Simulation summary

At the rev-vdW-DF2//r2SCAN+rVV10 level, the reaction [C5H7O2]* + Ru(PhEt)(Et-chd) → [C5H7O2]Ru(PhEt)* + Et-chd (Ru(PhEt)(Et-chd) = (1-ethyl-1,4-cyclohexadiene)(ethylbenzene)ruthenium) at a full inhibitor layer of acetylacetone (enol) (bound by Hacac → C5H7O2* + ½ H2; 2.7 per nm²) on Cu(111) (clean surface) (1.48 nm² supercell) (remark: not checked against measurements) shows a ΔE_rxn (separated reactants → separated products) of -0.02 eV.
At the transition-state theory on r2SCAN+rVV10 level, the reaction C10H23Si* + H2 → C10H24Si + H* at a full inhibitor layer of (dimethylamino)dimethyl(octyl)silane (bound by SiMe2(nOct)(NMe2) + H* → SiC10H23* + C2H7N; 0.7 per nm²) on methylated a-SiO2 slab modeling SiOCH, bearing 2.8 Si-CH3 groups and 1.4 OH groups per nm² (1.45 nm² surface unit cell, gas-phase pressure of 10 Pa) (remark: this method missed its lab check on layers' densities and losses; crowded by its periodic images; one patch of a glass that a learned potential made; the slab may have a lower form) shows a log10 of the net rate per site in s⁻¹ at 150 °C, for this reaction in the absence of competing ones of -27.9, a log10 of the net rate per site in s⁻¹ at 250 °C, for this reaction in the absence of competing ones of -22.0, a log10 of the net rate per site in s⁻¹ at 350 °C, for this reaction in the absence of competing ones of -17.9 and a log10 of the net rate per site in s⁻¹ at 450 °C, for this reaction in the absence of competing ones of -15.0.
At the transition-state theory on optB88-vdW//r2SCAN+rVV10 level, HfCl4 adsorbed on a full inhibitor layer of butylsilane (bound by SiH3(nBu) → SiC4H10* + H2; 6.3 per nm²), less one molecule per cell, on Ru(0001) (clean surface) (1.57 nm² supercell) (remark: not checked against measurements; the reference layer relaxed to a lower form; with estimated vibrations) shows a decadic logarithm of the molecular desorption rate constant in s⁻¹ at 150 °C of 11.5, a decadic logarithm of the molecular desorption rate constant in s⁻¹ at 250 °C of 12.5 and a decadic logarithm of the molecular desorption rate constant in s⁻¹ at 350 °C of 13.1.
At the rev-vdW-DF2//r2SCAN+rVV10 level, the reaction [C6H4N3]* + Hf(NMe2)4 → NMe2* + [C6H4N3]Hf(NMe2)3* (Hf(NMe2)4 = tetrakis(dimethylamido)hafnium) at a full inhibitor layer of benzotriazole (bound by benzotriazole + OH* → C6H4N3* + H2O; 4.2 per nm²), less one molecule per cell, on a-HfO2 with an OH site density of 6.7 sites/nm² (1.19 nm² supercell) (remark: not checked against measurements; in the adsorbed product the ligand only bridges to the surface; one patch of a glass that a learned potential made) shows an energy of the adsorbed products relative to the separated reactants of -0.78 eV.
At the transition-state theory on rev-vdW-DF2//r2SCAN+rVV10 level, Mo(CO)6 adsorbed on a full inhibitor layer of N,N-dimethylaniline (bound by PhNMe2 → C8H10N* + ½ H2; 2.2 per nm²), less one molecule per cell, on bare TiN(100) surface (1.78 nm² supercell) (remark: not checked against measurements; its electronic state is in doubt; with estimated vibrations) shows an Arrhenius desorption activation energy of the intact molecule at 250 °C of 1.17 eV, a decadic logarithm of the molecular desorption rate constant in s⁻¹ at 150 °C of 5.0, a decadic logarithm of the molecular desorption rate constant in s⁻¹ at 250 °C of 7.6 and a decadic logarithm of the molecular desorption rate constant in s⁻¹ at 350 °C of 9.4.
At the transition-state theory on r2SCAN+rVV10 level, the reaction MoO2(acac)2 → C10H13MoO6* + H* (by C-H scission; MoO2(acac)2 = bis(acetylacetonato)dioxomolybdenum) at a full inhibitor layer of (dimethylamino)trimethylsilane (bound by SiMe3(NMe2) → SiC5H14N* + ½ H2; 2.0 per nm²) on W(110) (clean surface) (1.48 nm² surface unit cell, gas-phase pressure of 10 Pa) (remark: not checked against measurements; with estimated vibrations) shows a lg(A/s⁻¹) for the forward reaction of the adsorbed reactant, T = 250 °C of 13.1 and a log10[k(250 °C)/s⁻¹] for the adsorbed precursor state reacting of -13.7.
According to r2SCAN+rVV10, H2 adsorbed on amorphous Si3N4 with 4.3 NH2 and 4.3 NH per nm², carrying the product of N-H* + Ru(acac)2(CO)2 → N-Ru(acac)(CO)2* + Hacac (2.33 nm² supercell) (remark: one patch of a glass that a learned potential made; the precursor's own reaction is doubtful; the slab has a lower form) has an adsorption-induced change in cell dipole moment, positive with the positive end outward of 0.21 e Å, a ΔE_ZPE of adsorption of 0.16 eV and a harmonic adsorption entropy at 250 °C and 1 bar of -121 J/(mol K).
According to optB88-vdW//r2SCAN+rVV10, bis(ethylcyclopentadienyl)ruthenium adsorbed on a full inhibitor layer of butanethiol (bound by BuSH → C4H9S* + H*; 2.5 per nm²), less one molecule per cell, on bare TiC(100) (1.21 nm² cell) (remark: not checked against measurements) has a non-dissociative adsorption energy (negative if bound) of -1.40 eV.